Crystal & Space group & Case & Method & Remark & Result \\
\hline
La6RhCo & R-3 & (11-20) surface, 10.1 Å film & BEEF-vdW & doubtful: it includes the strain energy of another functional's geometry & surface energy 0.87 J/m2 \\
BiPbFr(1 0 0) surface & Imm2 & 10.3 Å slab & HSE06 & - & electron affinity 2.54 eV \\
Li$_{3}$Cs$_{2}$At$_{5}$(0 1 0) surface & C2/m & 4.8 Å slab & HSEsol & - & calculated band gap 4.38 eV \\
Al$_{2}$CuAgS$_{4}$ & I$\bar{4}$2m & - & N12 & - & calculated widest gap near the Fermi level 1.860 eV; calculated gap between filled and empty levels 1.860 eV \\
Zn$_{5}$S$_{2}$SeTe$_{2}$(0 1 0) surface & Cm & 8.1 Å slab & HSE06 & - & surface energy 0.29 J/m2 \\
Rb2MoO2S2 & C2/c, no. 15 & (001)-oriented surface, slab thickness = 12.7 Å & PBEsol & - & calculated band gap 2.32 eV \\
Cu$_{2}$TeSe$_{3}$ & Cc & - & PBEsol & doubtful: the gap is so narrow that the bands may be inverted & hole mass (harmonic mean over directions) 0.564 m_e \\
B$_{6}$N$_{3}$P$_{2}$As & P3m1 & neutral nitrogen monovacancy (V$_{N}$) (site 3 of 3), supercell of 48 atoms & PBEsol & - & density of states within about 0.4 eV of the Fermi level 0.091 states/eV per atom \\
VCr$_{3}$InTe$_{8}$ & R3m & neutral tellurium monovacancy (v$_{Te}$) (next to 3 Cr and 1 In), supercell of 26 atoms & HISS & - & net spin moment of the cell 20.52 μB; largest spin moment on one atom 3.622 μB \\
Cd$_{3}$PbSe$_{4}$ & I$\bar{4}$2m & - & PBEsol & - & bulk modulus 47 GPa \\
Bi$_{2}$Sr$_{3}$O & Cmcm & - & r²SCAN+D3(BJ) & - & volume 30.5 Å³/atom \\
CuFe$_{2}$Ti$_{2}$Zr & I4mm & - & LDA & - & volume 13.5 Å³/atom \\